First-principles data

We ran PBEsol on NaLi2YP2 (space group P-3m1) and found that its net magnetic moment is 0.0 μB per atom.
When NbRu$_{2}$Zn (space group P4/mmm, No. 123) is calculated with r2SCAN, the net magnetic moment is 0.0 μB per atom.
When CsMnFeP2 (space group Cmme) is calculated with r²SCAN+rVV10, the net magnetic moment is 0.0 μB per atom.
When trigonal Te (space group P3121) is calculated with r²SCAN+rVV10, the net magnetic moment is 0.0 μB per atom.
When BaF$_{2}$ (space group P$\bar{6}$2m, No. 189) is calculated with PBE, the net magnetic moment is 0.0 μB per atom.
When PdSnF$_{8}$ (space group I4/mmm, No. 139) is calculated with r²SCAN+rVV10, the net magnetic moment is 0.0 μB per atom.
When ScPdGa$_{4}$ (space group Cmcm, No. 63) is calculated with r2SCAN, the net magnetic moment is 0.0 μB per atom.
When LiAlSiS$_{4}$ (space group I$\bar{4}$, No. 82) is calculated with HSEsol, the net magnetic moment is 0.0 μB per atom.
We ran r²SCAN+U on Na$_{3}$Mn$_{2}$Sb$_{3}$O$_{12}$ (space group P1, No. 1) and found that its net magnetic moment is 0.0 μB per atom.
We ran r2SCAN on Pd$_{3}$H$_{4}$ (space group P$\bar{4}$3m, No. 215) and found that its net magnetic moment is 0.0 μB per atom.
When NaTl2MoF6 (space group Fm-3m) is calculated with PBE, the net magnetic moment is 0.0 μB per atom.
When NaCl-type GdAs is calculated with r²SCAN+rVV10 (remark: the magnetic order is undecided), the net magnetic moment is 0.0 μB per atom.
When WO$_{3}$ (space group C2, No. 5) is calculated with r²SCAN+rVV10, the net magnetic moment is 0.0 μB per atom.
We ran r2SCAN on PdAu$_{2}$In$_{3}$ (space group Cmcm, No. 63) and found that its net magnetic moment is 0.0 μB per atom.
When NaCaReC$_{2}$ (space group Pnma, No. 62) is calculated with r2SCAN, the net magnetic moment is 0.0 μB per atom.
We ran r²SCAN+rVV10 on Hf$_{2}$Sn$_{2}$S$_{5}$ (space group C2/m, No. 12) and found that its net magnetic moment is 0.0 μB per atom.
We ran HSE06 on SrPtO$_{3}$ (space group P6$_{3}$/mmc, No. 194) and found that its net magnetic moment is 0.0 μB per atom.
When Gd(NH$_{2}$)$_{3}$ (space group P6$_{3}$22, No. 182) is calculated with r²SCAN+rVV10, the net magnetic moment is 0.0 μB per atom.
We ran PBE on Ti$_{3}$Si$_{4}$Sb$_{2}$ (space group Cmcm, No. 63) and found that its net magnetic moment is 0.0 μB per atom.
We ran PBE on Ca5As3 (space group I4/mcm) and found that its net magnetic moment is 0.1 μB per atom.
When CuMgI$_{3}$ (space group C222, No. 21) is calculated with r²SCAN+rVV10, the net magnetic moment is 0.0 μB per atom.
We ran r2SCAN on YBeC$_{4}$ (space group I4$_{1}$/amd, No. 141) and found that its net magnetic moment is 0.0 μB per atom.
When Na$_{2}$Mn$_{3}$F$_{8}$ (space group R$\bar{3}$m, No. 166) is calculated with PBE, the net magnetic moment is 0.0 μB per atom.
We ran r2SCAN on NaTbHf$_{2}$O$_{6}$ (space group Imm2, No. 44) (remark: 4f moments left out) and found that its net magnetic moment is 0.0 μB per atom.